According to DFT-HSE06, HfFe4Al8 (space group I4/mmm) has a N(E) within ~0.4 eV of E$_{F}$ of 0.322 states/eV per atom, a near-E$_{F}$ spin polarization of -20.88 % and a maximum local spin moment of 2.483 Bohr magnetons.
At the DFT (LDA) level, Heusler Co$_{2}$FeGe shows a N(E) within ~0.4 eV of E$_{F}$ of 1.270 states/eV per atom, a near-E$_{F}$ spin polarization of -65.63 % and a maximum local spin moment of 2.581 Bohr magnetons.
At the DFT-r2SCAN level, the point defect Zn$_{Cu}$ (site 2 of 2) in CuSr (space group P6$_{3}$/mmc) (1 in 16) (remark: doubtful) shows a N(E) within ~0.4 eV of E$_{F}$ of 0.601 states/eV per atom.
According to DFT-PBEsol, Ru$_{9}$WTa$_{2}$ (space group P4/mmm) has a N(E) within ~0.4 eV of E$_{F}$ of 1.039 states/eV per atom.
At the r2SCAN+SOC level, the point defect Au$_{Zn}$ (site 3 of 3) in Zn$_{4}$PdCa$_{2}$Si$_{3}$ (space group P-4m2) (1 in 12) shows a N(E) within ~0.4 eV of E$_{F}$ of 0.298 states/eV per atom.
At the DFT-HSE06 level, Pt$_{4}$Hf$_{3}$Si$_{4}$ (space group C2/m) shows a N(E) within ~0.4 eV of E$_{F}$ of 0.207 states/eV per atom.
According to DFT-PBEsol, the neutral point defect V$_{Hf}$ in ordered Hf$_{2}$Ge$_{0.5}$Si$_{0.5}$ (space group I422) (24-atom cell) has a N(E) within ~0.4 eV of E$_{F}$ of 0.691 states/eV per atom.
According to r2SCAN+SOC, Sn substituting for Sb in half-Heusler MgPdSb (space group F-43m) (12.5% Sn) has a N(E) within ~0.4 eV of E$_{F}$ of 0.358 states/eV per atom.
According to DFT-PBEsol, Cs2NaTiF6 (space group Fm-3m) has a N(E) within ~0.4 eV of E$_{F}$ of 0.420 states/eV per atom, a near-E$_{F}$ spin polarization of 99.63 % and a maximum local spin moment of 0.765 Bohr magnetons.
At the r2SCAN+SOC level, the neutral point defect V$_{Ru}$ in Ru$_{2}$LaGeP (space group I4mm) (25-atom cell) shows a N(E) within ~0.4 eV of E$_{F}$ of 0.459 states/eV per atom.
According to r2SCAN+rVV10, FeCa$_{3}$N$_{3}$ (space group P6$_{3}$/m) has a N(E) within ~0.4 eV of E$_{F}$ of 0.226 states/eV per atom and a maximum local spin moment of 1.976 Bohr magnetons.
According to DFT-HSE06, WTiP$_{2}$ (space group P-3m1) has a N(E) within ~0.4 eV of E$_{F}$ of 0.328 states/eV per atom.